DFT results

PBEsol on HSE06 geometries predicts that O(N)-V(N) in c-BN (charge +1, spin 1/2, about Cs symmetry, nucleus: B with 3 N at 1.51 to 1.52 Å, 2.49 Å from the atom with the most spin, mean of 2 alike) (remark: this charge is never the stable one) has an a_iso(¹¹B) of 31.3 MHz, a ¹¹B anisotropic hyperfine constant b (A∥ = a + 2b) of 7.20 MHz, an e²qQ/h for ¹¹B of 2.42 MHz and a N↑ − N↓ in the atom's Voronoi cell of 0.101 electrons.